Calculated properties

We ran DFT-PBE on 4H-carborundum (space group P6_3mc) (at 15 GPa) and found that its change in volume is -6.049 %.
When MnCo2 (space group P-3m1) (at 2.5 GPa) is calculated with DFT (LDA), the change in volume is -0.763 %.
We ran DFT-PBEsol on TeMoO6 (space group P4/mmm) (at 3 GPa) and found that its change in volume is -1.520 %.
We ran DFT-PBEsol on Li2Na2OSe (space group R3m) (at 12 GPa) and found that its change in volume is -19.18 %.